{"formula": "bare Cu(110) slab", "case": "reaction MoCl5 → MoCl5* (between the inhibitors) at a full inhibitor layer of aniline (bound by aniline → C6H6N* + ½ H2; 3.7 per nm²), surface cell area 1.08 nm²", "xc": "rev-vdW-DF2//r2SCAN+rVV10", "remark": "not checked against measurements; the adsorbed precursor is ionized, so this holds only at about one per cell; the top may be a constrained point on the way into the layer", "surface reaction barrier starting from the adsorbed state [eV]": 0.44}